First-principles data

Task: estimate the HISS+SOC result for CaLaAgTe3 (P21/m).
Answer: calculated electronic band gap 1.3 eV

Task: estimate the HSE06 result for cobalt phosphosulfide (Pmn21).
Answer: calculated electronic band gap 1.2 eV
As measured, CoPS (pyrite-type derivative, tetragonal) has a band gap of 0.4 eV (298 K).

Task: estimate the HSEsol result for Ti4CO (P2/m).
Answer: calculated electronic band gap 0.0 eV

Q: What does HSE06 give for Cs2Hg3Ti2S8 (P-1)?
A: The calculated electronic band gap is 2.8 eV.

Q: What does TM give for Sc2SnSe4 (Fd-3m)?
A: The calculated electronic band gap is 0.6 eV.

Task: estimate the HSEsol result for aluminum antimonide (P63/mmc) (biaxial ε∥ = -2%, (0001) plane).
Answer: calculated electronic band gap 0.0 eV
As measured, unstrained AlSb (sphalerite, F-43m) has a band gap of 1.58 eV (300 K, indirect).

Task: estimate the HISS result for KAgC2 (P4/mmm) (-2.25% equibiaxial strain in (110), other strain components zero).
Answer: calculated electronic band gap 3.6 eV

Q: What does r2SCAN give for K3RbLi2Bi2 (Pm)?
A: The calculated electronic band gap is 0.8 eV.

Task: estimate the sX-LDA result for HfZrPtSe6 (P3m1) (remark: doubtful: the gap is so narrow that the bands may be crossed or inverted).
Answer: calculated electronic band gap 0.1 eV

Q: What does r²SCAN+SOC give for ordered In0.2Ga0.8As (I-4m2)?
A: The calculated electronic band gap is 0.5 eV.
When In0.2Ga0.8As (alloy, F-43m) is measured, the band gap is 1.13 eV (film, 300 K, direct, epitaxial single crystal on (100) GaAs, n = 1e17 to 1e18 cm-3, electroreflectance).

Task: estimate the LDA result for CdSnSiO5 (C2/c) (8 GPa).
Answer: calculated electronic band gap 2.7 eV

Q: What does HSE06 give for cubic hafnium(IV) nitride (-1.5% uniaxial deformation along [110])?
A: The calculated electronic band gap is 1.9 eV.
Measurements on unstrained Hf3N4 (cubic (c-Hf3N4), I-43d) find a band gap of 1.8 eV.